Simulation summary

An ordered monolayer of the carboxylic acid C7H5F9O2 (R-COOH → RCOO* + H*, R = 1H,1H,2H,2H-perfluorohexyl, H* on a surface anion) on bare Cu2O(111) (3.23 molecules per nm², 1 per cell) was studied in BEEF-vdW on rev-vdW-DF2 geometries (remark: not checked against measurements; a non-stoichiometric surface may be more stable; protons moved, so the layer isn't quite the equation's product; includes a rearrangement of the surface), where its grafting energy per molecule from the vapour onto the ungrafted surface (favourable when negative) equals -1.83 eV.

Within HSE06-D3(BJ)//r2SCAN+rVV10, the etch step (*Si)2(*SiH)SiF + HF(g) + H2O(g) → (*Si)(*SiH)SiF2 + *SiH + H2O(g) (HF breaking the Si-Si back bond, with H2O as the proton's relay; biaxially strained by +2%) on Si(100)-2×1 with the dangling bond of every dimer atom saturated by one H (1.23 nm² cell) (remark: its k-points omit Γ, so the gap may be too wide) is found to have a theoretical electronic gap of the starting thin slab model, counting surface states of 2.05 eV, a HOMO level of the slab before the etch step (E_vac = 0) of -5.87 eV, a pre-reaction lowest unoccupied energy level of the slab with respect to vacuum of -3.83 eV, a theoretical gap between the highest occupied and lowest unoccupied levels of the thin slab, surface states included, after the step and loss of any gaseous product of 2.17 eV, a vacuum-referenced energy of the slab's highest occupied state after reaction and desorption of any volatile product of -6.02 eV and a position of the slab's lowest empty electronic level after the step and loss of any gaseous product (vacuum level set to zero) of -3.85 eV.

Within PBE0-D3(BJ)//ωB97X-D3(BJ), gaseous SiCl2I (name: dichloroiodosilyl radical) (remark: not checked against measurements) is found to have a vertical ionisation energy (VIE) of 8.71 eV, a vertical electron affinity (VEA) of 1.99 eV, an adiabatic electron affinity Eea of 2.94 eV and an E(neutral) − E(anion) at the anion's equilibrium geometry of 3.59 eV.

Within r2SCAN+rVV10, a (111)-oriented rock-salt SrO/BaO superlattice (1 and 1 cation planes in turn, stress-free, space group R-3m, pseudocubic axes a ≤ b ≤ c) (remark: not checked against measurements) is found to have an a of 5.331 Å, a lattice parameter b of 5.331 Å, a cell parameter along the c axis of 5.331 Å, a Vf.u. of 37.88 Å^3 and a maximum deviation of the cell angles from 90° of 0.3 degrees.

Within optB88-vdW//rev-vdW-DF2, F atom adsorbed on Mo(110) at a Si precoverage of 16.9 nm⁻² (1.12 nm² cell) (remark: the same calculation in rev-vdW-DF2 missed its lab check on clean surfaces) is found to have a ΔE_ads (negative for stable adsorption) of -5.17 eV and a ΔE_ads relative to the clean surface (positive = weaker adsorption) of 0.01 eV.

Within RPBE//rev-vdW-DF2, an adlayer of NiCp on Ni/Si-terminated NiSi(111) (1.16 nm² cell) (remark: not checked against measurements) is found to have a mean formation energy per adsorbate at 0.9 per nm², against Ni(s), CH4(g) and H2(g) of 5.36 eV, a mean formation energy per adsorbate at 1.7 per nm², against Ni(s), CH4(g) and H2(g) of 5.45 eV, a mean formation energy per adsorbate at 2.6 per nm², against Ni(s), CH4(g) and H2(g) of 5.54 eV, a mean formation energy per adsorbate at 3.5 per nm², against Ni(s), CH4(g) and H2(g) of 6.06 eV and a mean formation energy per adsorbate at 4.3 per nm², against Ni(s), CH4(g) and H2(g) of 6.61 eV.

Within harmonic transition-state theory on optB88-vdW//rev-vdW-DF2, NiCl* + * → Ni* + Cl* on Si-terminated NiSi2(111), with * a surface site (remark: the same calculation in rev-vdW-DF2 missed its lab check on barriers) is found to have a lg(k_fwd/s⁻¹) at 200 °C of 2.1, a lg(k_fwd/s⁻¹) at 300 °C of 4.0, a lg(k_fwd/s⁻¹) at 400 °C of 5.3 and a log10 of the reverse rate coefficient in s⁻¹ per surface site at 300 °C, for unit coverages of the reacting species of 2.1.

Within harmonic transition-state theory on RPBE//rev-vdW-DF2, SiFI* dissociation to SiI* + F* on the CoSi(100) surface exposing both Co and Si is found to have a lg(k_fwd/s⁻¹) at 200 °C of 4.4, a lg(k_fwd/s⁻¹) at 300 °C of 5.9, a lg(k_fwd/s⁻¹) at 400 °C of 6.9 and a log10 of the reverse rate coefficient in s⁻¹ per surface site at 300 °C, for unit coverages of the reacting species of 7.0.

Within HSE, a substitutional germanium impurity at the zinc site (Ge_Zn) in GaInZnO4 (No. 160) (ordered model, charge +2) (remark: its small supercell probably lowers the symmetry) is found to have an interatomic separation r(Ge-O) for the 3 O atoms closest to Ge of 1.80 Å, a harmonic germanium–oxygen stretch constant for the 3 closest oxygen atoms of 17.3 eV/Å², a Ge–O distance (4th nearest O atom) of 1.81 Å, a Ge–O stretching force constant for the 4th nearest O atom of 14.7 eV/Å², a Ge–O distance (5th nearest O atom) of 2.48 Å and a Ge–O stretching force constant for the 5th nearest O atom of -2.9 eV/Å².

Within LDA on PBEsol geometries, disorder due to antisite defects in AlIr (No. 221) (long-range order parameter 0.51, where 1 is ordered and 0 random) (remark: the lattice partly rebuilt itself on relaxing; a cell changed shape, which a film might not allow; not fully relaxed) is found to have a g(EF), electronic density of states per atom at the Fermi level of 0.42 states/(eV atom) and a ΔE per atom with respect to the ideal crystal of 0.375 eV atom⁻¹.

Within harmonic transition-state theory on rev-vdW-DF2, *Ru(C2H5) + *O → *Ru(CH3CH) + *OH on Ru(10-11) (remark: this method missed its lab check on barriers; the barrier may be too low, as DFT didn't follow the whole path) is found to have a base-10 logarithm of the per-site forward rate constant in s⁻¹ at 200 °C and unit coverages of -1.7, a base-10 logarithm of the per-site forward rate constant in s⁻¹ at 300 °C and unit coverages of 0.8, a base-10 logarithm of the per-site forward rate constant in s⁻¹ at 400 °C and unit coverages of 2.6 and a log10 of the reverse rate coefficient in s⁻¹ per surface site at 300 °C, for unit coverages of the reacting species of 4.8.

Within r²SCAN, the twin boundary on (311) in C11b MoSi2 (remark: not checked against measurements) is found to have a grain boundary formation energy of 2.256 J/m2 and an excess volume divided by interface area, δV of 0.27 Å.

Within ωB97M-V/C-PCM//B3LYP-D4, NH2OH + GeH2(GeH3)2 → GeH(GeH3)2(ONH2) + H2 (in water) (undissociated molecules at 1 mol/L in pure water, no explicit solvent) (remark: checked against only a few measurements) is found to have a reaction Gibbs energy ΔrG at 25 °C of 8.4 kJ/mol.

Within B2GP-PLYP-D3(BJ)//ωB97X-D3(BJ), gaseous Zr(OEt)4 (name: tetraethoxozirconium) (remark: not checked against measurements) is found to have a vertical ionisation energy (VIE) of 9.36 eV and an adiabatic ionization energy of 8.79 eV.

A magnesium interstitial (Mg_i) in monoclinic HfO2 (in the lowest form on its migration path) was studied in GGA-PBEsol (remark: a rival form or path lies close; not checked against measurements), where its relaxation volume for q = +2, EF at the VBM equals 6.6 Å^3 and its relaxation volume in charge state +2 with the Fermi level at the conduction band minimum equals 9.6 Å^3.

the surface step Al(CH3)2Cl* + TiF4* → Al(CH3)2ClF* + TiF3* on the aluminum-terminated (110) face of Al3Ti was studied in harmonic transition-state theory on r2SCAN+rVV10//rev-vdW-DF2 (remark: the same calculation in rev-vdW-DF2 missed its lab check on barriers; an adsorbate has partly split; only an estimate, as no saddle converged), where its base-10 logarithm of the per-site forward rate constant in s⁻¹ at 200 °C and unit coverages equals 0.8, its base-10 logarithm of the per-site forward rate constant in s⁻¹ at 300 °C and unit coverages equals 2.7 and its base-10 logarithm of the per-site forward rate constant in s⁻¹ at 400 °C and unit coverages equals 4.1.